Computed values

Task: estimate the r2SCAN ΔSCF on r2SCAN+rVV10 geometries result for a C atom (bonded to H, C and N, and to Ru of the surface; one of 2 alike) of intact adsorbed 1,3-dimethylimidazol-2-ylidene on (2×2)-O_hcp/Ru(0001) at θ_O = 0.25 (coverage = 0.99/nm2) (remark: its lab check passed, but had no case like this; a bond of the surface opens).
Answer: C 1s core-electron binding energy (CEBE) from EF on a scale anchored to one measured line 285.46 eV

Q: What does HSE06 ΔSCF on r2SCAN+rVV10 geometries give for a C atom (in a molecule with no bond to the surface; bonded to 2 H, C and Ga; one of 3 alike) of intact adsorbed GaEt3 on amorphous SiO2 with a surface Si-CH3 density of 4.1 nm⁻² (coverage = 0.69/nm2) (remark: its lab check passed, but had no case like this; one small patch, and a learned potential made the glass)?
A: The carbon 1s ionisation energy referred to the adsorbate-free surface's vacuum level after calibration against a single measured line is 288.14 eV.

Q: What does PBEsol ΔSCF on r2SCAN+rVV10 geometries give for a C atom (bonded to H and 2 C; one of 2 alike) of intact adsorbed thiophene on Mo(110) slab with a p(2×1) array of O adatoms in threefold-coordinated hollows (½ monolayer) (coverage = 0.89/nm2) (remark: its lab check passed, but had no case like this)?
A: The C 1s core-electron binding energy (CEBE) from EF on a scale anchored to one measured line is 284.47 eV.

Q: What does r2SCAN ΔSCF on r2SCAN+rVV10 geometries give for a C atom (in C9H17HfN2; bonded to 3 H and N; one of 4 alike) of the adsorbed product of the step Si-H* + HfCp(NMe2)3 → Si-Hf(C5H5)(NMe2)2* + HNMe2 on Si(100)-(2×1), with one H on each dimer atom (coverage 0.85 per nm²) (remark: its lab check passed, but had no case like this; the product may have lower forms)?
A: The carbon 1s ionisation energy referred to the adsorbate-free surface's vacuum level after calibration against a single measured line is 290.72 eV.

Task: estimate the r2SCAN ΔSCF on r2SCAN+rVV10 geometries result for a C atom (bonded to 2 C and N) of intact adsorbed aniline on F/a-HfO2 at 6.7 F atoms nm⁻² (coverage = 0.84/nm2) (remark: its lab check passed, but had no case like this; one small patch, and a learned potential made the glass; the surface is metastable, as it has a lower form).
Answer: carbon 1s ionisation energy referred to the adsorbate-free surface's vacuum level after calibration against a single measured line 292.07 eV

Q: What does r2SCAN ΔSCF on r2SCAN+rVV10 geometries give for a C atom (bonded to 3 H and N; one of 2 alike) of intact adsorbed SiH3(NMe2) on bare amorphous InGaZnO4 (coverage 0.86 per nm²) (remark: its lab check passed, but had no case like this; one small patch, and a learned potential made the glass; at best metastable, as a reacted form is lower)?
A: The carbon 1s ionisation energy referred to the adsorbate-free surface's vacuum level after calibration against a single measured line is 291.16 eV.

Task: estimate the RPBE ΔSCF on r2SCAN+rVV10 geometries result for a C atom (in C6H18N3Sn; bonded to 3 H and N; one of 6 alike) of reacted Sn(NMe2)4 (split into C6H18N3Sn (on Ir) and C2H6N (on Ir)) on bare Ir(111) (coverage 0.98 per nm²) (remark: its lab check passed, but had no case like this; other products may be lower).
Answer: C 1s core-electron binding energy (CEBE) from EF on a scale anchored to one measured line 285.27 eV

Task: estimate the RPBE ΔSCF on r2SCAN+rVV10 geometries result for a C atom (in C6H19N2Si, which has no bond to the surface; bonded to 3 H and Si; C-Si 1.87 Å) of reacted SiMe2(NMe2)2 (turned into C6H19N2Si (with H from the slab, with no bond to the surface)) on O/TiN(111) (1 ML in bulk-continuation N sites, 1/3 of the O present as OH) (coverage = 1.08/nm2) (remark: its lab check passed, but had no case like this; an idealized termination; other products may be lower; a charge-transfer final state, so the main line may lie higher).
Answer: C 1s core-electron binding energy (CEBE) from EF on a scale anchored to one measured line 286.15 eV

Q: What does PBEsol ΔSCF on r2SCAN+rVV10 geometries give for a C atom (bonded to H, N and C; one of 2 alike) of intact adsorbed pyridine on Si3N4 (amorphous, 4.3 NH2 + 4.3 NH per nm²) (coverage = 0.86/nm2) (remark: its lab check passed, but had no case like this; one small patch, and a learned potential made the glass; the surface is metastable, as it has a lower form; less sure, as electrons probably drifted into a level that the hole pulls down)?
A: The carbon 1s ionisation energy referred to the adsorbate-free surface's vacuum level after calibration against a single measured line is 290.14 eV.

Q: What does HSE06 ΔSCF on r2SCAN+rVV10 geometries give for a C atom (in C8H24N4Ta; bonded to 3 H and N; one of 8 alike) of reacted Ta(NMe2)5 (split into C8H24N4Ta (on Al and O) and C2H6N (on Al)) on clean α-Al2O3(0001) (coverage = 0.73/nm2) (remark: its lab check passed, but had no case like this; other products may be lower)?
A: The carbon 1s ionisation energy referred to the adsorbate-free surface's vacuum level after calibration against a single measured line is 290.97 eV.

Q: What does PBEsol ΔSCF on r2SCAN+rVV10 geometries give for a C atom (bonded to 3 H and O) of intact adsorbed SiMe3(OMe) on clean Cu(111) (coverage = 1.14/nm2) (remark: its lab check passed, but had no case like this)?
A: The C 1s core-electron binding energy (CEBE) from EF on a scale anchored to one measured line is 286.00 eV.

Q: What does RPBE ΔSCF on r2SCAN+rVV10 geometries give for a C atom (bonded to 3 H and C; one of 2 alike) of intact adsorbed ZnEt2 on bare (001) surface of C54-TiSi2 (coverage = 0.64/nm2) (remark: its lab check passed, but had no case like this; the thin slab distorts; the surface is metastable, as it has a lower form)?
A: The C 1s core-electron binding energy (CEBE) from EF on a scale anchored to one measured line is 284.98 eV.